Calculated properties

We ran r²SCAN on Ta2Ti in P42/mnm, #136 and found that its magnetization M is 0.00 μ_B/atom. When a (001)-oriented Al4W11 surface in P-1, #2 is calculated with r²SCAN, the surface formation energy is 2.99 J/m2.